Calculated properties

According to rev-vdW-DF2//r2SCAN+rVV10, the reaction Ru(acac)2(CO)2 → Ru(acac)(CO)2* + acac* (Ru(acac)2(CO)2 = bis(acetylacetonato)dicarbonylruthenium) on TiN (100), bare (surface cell area 1.78 nm²) (remark: not checked against measurements) has a reaction energy (from the separated reactants to the adsorbed products) of -3.51 eV.
At the rev-vdW-DF2//r2SCAN+rVV10 level, the reaction Ru(tmm)(CO)3 → C7H5O3Ru* + H* (by C-H scission, and then H2O leaves to the gas; Ru(tmm)(CO)3 = tricarbonyl(trimethylenemethane)ruthenium) at a full inhibitor layer of 3-hexyne (bound by hexyne + H* → C6H11*; 2.8 per nm²) on wurtzite CoO(0001) with 5.7 bridging OH per nm² (a model of cobalt's native oxide) (1.40 nm² cell) (remark: not checked against measurements; this method nearly closes the oxide's gap) shows a reaction energy (from the separated reactants to the adsorbed products) of 2.16 eV and a reaction energy (from the separated reactants to the separated products) of 3.14 eV.
At the optB88-vdW//r2SCAN+rVV10 level, the reaction [C2H5O]* + MoO2Cl2 → Cl* + [C2H5O]MoO2Cl at a full inhibitor layer of ethanol (bound by EtOH + OH* → C2H5O* + H2O; 3.4 per nm²) on amorphous MoO$_3$, OH coverage 4.1 nm⁻² (native MoOx model) (surface cell area 1.46 nm²) (remark: not checked against measurements; one patch of a glass that a learned potential made) shows a reaction energy (from the separated reactants to the adsorbed products) of -0.79 eV and a reaction energy (from the separated reactants to the separated products) of 0.19 eV.
At the HSE06-D3(BJ)//r2SCAN+rVV10 level, the reaction [C9H21NO3Si]H* + HfCl4 → [C9H21NO3Si]HfCl3* + HCl at a full inhibitor layer of (3-aminopropyl)triethoxysilane (bound by APTES → SiC9H22NO3* + H*; 1.7 per nm²), less one molecule per cell, on NH$_2$/NH-terminated amorphous Si$_3$N$_4$ (4.3 NH$_2$/nm², 4.3 NH/nm²) (surface cell area 1.16 nm²) (remark: not checked against measurements; its edge-sharing tetrahedra may be unusually reactive; one patch of a glass that a learned potential made; the slab has a lower form) shows a reaction energy (from the separated reactants to the separated products) of -0.43 eV.